{"compound": "In₂Sc₂YN₅", "space_group": "#166", "system": "ε_biax = +1% in the (11-20) plane, all other strains zero", "method": "MACE-MPA-0 (machine-learned potential)", "energy relative to the unstrained cell [meV/atom]": 2.842, "mean in-plane stress, positive in tension [GPa]": 3.487}